Within r2SCAN meta-GGA, a Ga atom (neighbours O at 1.82, 1.83, 1.85 and 1.88 Å; nearest metal Zn at 2.83 Å) in amorphous Ga-Zn-O with Ga:Zn = 1:1 (defect-free quenched configuration #7) (remark: not checked against measurements; a learned potential made the glass) is found to have an initial-state Ga 1s binding-energy shift (relative to its element's mean in the defect-free film) of 0.02 eV. Within LC-ωPBE-D3(BJ)/SMD//B3LYP-D4 with no outer waters, the aqueous conversion of [Ta(C6H5O3)(OH)4] (distorted octahedral, singlet, ligand bound by 1 carbonyl O and 1 phenolic O) to [TaO(C6H5O3)(OH)2] (square pyramidal, singlet, ligand bound by 1 carbonyl O and 1 phenolic O) (balanced by liquid water; ligand, in any protonation state: maltolate) (remark: not checked against measurements) is found to have a standard Gibbs energy change at 25 °C of 16.7 kJ/mol. Within HSE06 hybrid DFT, the (Sn(Si) + Ga(Si)) complex in α-quartz SiO₂ (P3₂21, trigonal) (charge 0, spin 1/2, about C1 symmetry, nucleus: Ga with 4 O at 1.75 to 1.98 Å, part of the defect, 1.98 Å from the atom with the most spin) (remark: the isotropic part lacks core polarization) is found to have a principal ⁶⁹Ga hyperfine value (smallest in size) of -45.6 MHz, a principal ⁶⁹Ga hyperfine value (middle in size) of -47.4 MHz and a principal ⁶⁹Ga hyperfine value (largest in size) of -50.6 MHz. Within r2SCAN meta-GGA, substitutional N_Si near the interface of SiO₂ with an Si(001) substrate (1.5 Å into the Si from interface 2, at a site bonded to 2 O + 2 Si, Fermi level at the VBM of Si, against N2 molecules and Si) (remark: one site in one model; a nearby site is lower; a lower state of another sort isn't counted; includes a wider rearrangement of the stack; its rebonding leaves an atom further out short of a bond; not checked against measurements) is found to have a formation energy (charge -1) of 2.22 eV. Within r²SCAN+rVV10, the reaction GaEt3 → GaEt2* + Et* (dissociative adsorption) on clean TiN(100) (cell cross-section 1.16 nm² parallel to the surface) (remark: this method missed its lab check on barriers; a structure isn't fully relaxed) is found to have an activation barrier (from the adsorbed state) of 0.79 eV, a transition-state energy (relative to the separated reactants) of -0.93 eV, a reverse barrier of 0.06 eV and an overall barrier (largest rise from any state to a later one) of 0.79 eV. the reaction Ru(CH2CHCHCH2)(PhEt)* → Ru(cyclo[C(CH2CH2)CHCHCHCHCH])(CH2CHCHCH2)* + H* on Ru(10-15) precovered with 1.2 PhEt per nm² (1.69 nm² cell, PhEt: ethylbenzene) was studied in RPBE//rev-vdW-DF2 (remark: the barrier may be too high, as the path starts above the reactants' lowest state; it binds differently on the clean surface), where its energy of the transition state less that on the clean surface, both relative to the gas equals 0.61 eV. C on Ga's site with added H near the interface of Al2O3 on GaN(0001) (1.3 Å into the GaN from its (0001) gallium-face interface with Al₂O₃ (interface 1)) was studied in HSE06 hybrid DFT (remark: one site in one model; one charge is only metastable; this method missed its lab check), where its transition level above valence band of GaN (0/-1) equals 3.87 eV. A Bi(Zr) center in monoclinic ZrO₂ (spin magnetic moments of 1 and 0 μB in charge states 0 and -1, respectively) was studied in HISS (remark: one charge is never the lowest (negative U); such values missed their lab check), where its emission width at 0 K (electron capture at charge 0) equals 0.63 eV. InSb (F-43m) with Si replacing 6.25% of the In atoms (9.0×10²⁰ cm⁻³) (without spin-orbit coupling, r2SCAN+rVV10 cell size and shape kept as before doping, periodically spaced neutral dopants) was studied in LAK on r²SCAN geometries (remark: the same calculation in HSE06 missed its lab check), where its rise of the absorption edge (undoped host with as many electrons in rigid bands) equals 1.071 eV, its optical effective mass (undoped host with as many electrons in rigid bands) equals 0.210 m_e and its unscreened plasma energy (undoped host with as many electrons in rigid bands) equals 2.43 eV. Within harmonic transition-state theory on rev-vdW-DF2, bond scission in Ta(CH₃O)₅(NH₃)* to give Ta(CH₃O)₅* and NH₃* on the N-terminated ε-TaN(101̄1) slab (remark: this method missed its lab check on barriers) is found to have a log10 of the forward rate constant in s⁻¹ (200 °C) of 12.2, a log10 of the forward rate constant in s⁻¹ (300 °C) of 12.6, a log10 of the forward rate constant in s⁻¹ (400 °C) of 12.8 and a log10 of the backward rate constant in s⁻¹ (300 °C, per site at unit coverages) of -0.2. a bilayer of GaSe-type Ga2SeTe (Se-Ga-Ga-Te from the bottom) sliding from AbbA BccB to AbbA CaaC stacking (stacking sequence read from the bottom up, capital letters denote anions) was studied in r²SCAN+rVV10 (remark: not checked against measurements), where its magnitude of the electrostatic potential step across a lone GaSe-type Ga2SeTe layer on this lattice equals 0.357 V, its change in the electrostatic potential step (vacuum above minus below) equals 46.3 mV, its switchable 2D polarization (half the magnitude of the change in the vertical dipole per area) equals 0.205 pC/m, its interlayer binding energy (in AbbA BccB stacking) equals 14.99 meV/Å², its sliding barrier (out of AbbA BccB stacking) equals 17.99 meV per unit cell and its sliding barrier per area (out of AbbA BccB stacking) equals 1.356 meV/Å². Sc on Hf's site next to a vacancy of O in HfZrO4 (Pc) (on the O site with 2 Hf + 2 Zr neighbours at a mean 2.19 Å, net spin 0 μB at charge -1 and 1 μB at charge -2) was studied in HISS (remark: the pair isn't bound at some charges), where its mass-weighted displacement ΔQ between the charge states (-1/-2) equals 2.04 amu^½ Å and its largest displacement of an atom between the charge states (-1/-2) equals 0.12 Å. the gas-phase ligand exchange MoHCp(CO)3 + SiH2Cl2 → MoCpCl(CO)3 + SiH3Cl was studied in PW6B95-D3(BJ)//ωB97X-D3(BJ) (remark: not checked against measurements; part of the path wasn't followed, so the barrier may be higher), where its activation enthalpy at 298 K (from separated reactants, singlet path) equals 140.9 kJ/mol. Tm-doped monoclinic Hf₀.₅Zr₀.₅O₂ (P21/c) with Tm on 12.5% of cation sites and charge-compensating vacancies on 3.12% of O sites (cell and ions relaxed to zero stress, single Hf₁₄Zr₁₄Tm₄O₆₂ SQS cell) was studied in DFT-LDA (remark: not checked against measurements), where its mean optical permittivity equals 4.98. Within PBEsol on HSE06 geometries, the (Pt(Si) + In(Si)) complex in diamond cubic Si (Fd3̄m, cubic) (charge 0, spin 1/2, about Cs symmetry, nucleus: Pt with 3 Si at 2.32 to 2.34 Å and 1 In at 2.63 Å, part of the defect, 2.34 Å from the atom with the most spin) is found to have a net spin on the atom (in its Voronoi cell) of 0.148 electrons. Within r²SCAN on HSE06 geometries, an Os(Ti) center in tetragonal TiSrO₃ (charge +1, spin 3/2, about C1 symmetry, nucleus: O with 1 Os at 1.95 Å, 1 Ti at 1.98 Å and 2 Sr at 2.70 Å, 1.95 Å from the atom with the most spin, mean of 2 alike) (remark: some of the distortion may be the host's own) is found to have a quadrupole coupling eQVzz/h of ¹⁷O of -3.71 MHz and a net spin on the atom (in its Voronoi cell) of 0.132 electrons.